First-principles data

With DFT (r2SCAN), we obtain for the (21-31) surface of Ta2N [P-31m] a surface energy of 2.8 J/m2. Calculations on Ag3V2O8 [No. 2] with r2SCAN+U yield a theoretical band gap of 0.4 eV. With DFT (PBEsol), we obtain for NiPdSi2 [P21/m] a resistivity at 300 K of 15 μΩ cm. Calculations on Sr2RhO4 [No. 142] with DFT (r2SCAN) yield a density of 5.93 g/cm³, an energy above competing phases of -17 meV/atom, a cohesive energy of 5.13 eV/atom and a states at Fermi level of 0.37 per eV per atom.